Formula; Symmetry; Case; Method; Result
In2PAs; R3m; +1% biaxial strain in the (0001) plane; MS1; "E(ε) − E(0) 1.976 meV atom⁻¹; mean in-plane normal stress in the tension-positive convention 1.201 GPa"
rhombohedral Mg3Zn2Se2Te3; R3m; (10-10) biaxial strain, ε = +2%; BLYP; "E(ε) − E(0) 5.150 meV atom⁻¹; mean in-plane normal stress in the tension-positive convention 1.267 GPa"
tetragonal KN3; I4/mcm; uniaxial strain ∥ [100]: -3%; DFT-r2SCAN; "E(ε) − E(0) 1.972 meV atom⁻¹; longitudinal stress in uniaxial tension (+) or compression (−) -1.287 GPa"
monoclinic Ca4Si2Se7S; Pm; (100) biaxial strain, ε = +0.8%; DFT-PBEsol; "E(ε) − E(0) 0.622 meV atom⁻¹; mean in-plane normal stress in the tension-positive convention 0.500 GPa"
tetragonal ZnIn2Se4; P-42m; (001) plane strained biaxially by +2%, remaining dimensions unchanged; optB88-vdW+U; "E(ε) − E(0) 5.060 meV atom⁻¹; mean in-plane normal stress in the tension-positive convention 1.505 GPa"
rhombohedral In2Al5As4Bi3; R3m; uniaxial strain ∥ [1-100]: +1.6%; DFT-r2SCAN; "E(ε) − E(0) 1.711 meV atom⁻¹; longitudinal stress in uniaxial tension (+) or compression (−) 1.219 GPa"
orthorhombic Mg2SnGeN4; Pmn2_1; uniaxial strain ∥ [100]: -1%; DFT-PBEsol; "E(ε) − E(0) 0.940 meV atom⁻¹; longitudinal stress in uniaxial tension (+) or compression (−) -2.369 GPa"
RbAlPH; P63mc; +3% biaxial strain in the (0001) plane; DFT (LDA); "E(ε) − E(0) 11.95 meV atom⁻¹; mean in-plane normal stress in the tension-positive convention 3.150 GPa"
half-Heusler TiIrAs; -; (001) biaxial strain, ε = +0.5%; vdW-DF-C09; "E(ε) − E(0) 0.523 meV atom⁻¹; mean in-plane normal stress in the tension-positive convention 0.986 GPa"
hexagonal Y2CN2O2; P6_3/mmc; +2.25% [0001] uniaxial strain, lateral dimensions fixed; DFT-PBEsol; "E(ε) − E(0) 5.127 meV atom⁻¹; longitudinal stress in uniaxial tension (+) or compression (−) 5.256 GPa"
wolframite-type InVO4; P2/c; -1.5% biaxial strain in the (100) plane; DFT-r2SCAN; "E(ε) − E(0) 4.058 meV atom⁻¹; mean in-plane normal stress in the tension-positive convention -3.994 GPa"
monoclinic LiSnBr3; P2_1/m; +2.25% [100]/[010] shear strain; DFT-r2SCAN; "E(ε) − E(0) 0.042 meV atom⁻¹; shear stress 0.024 GPa"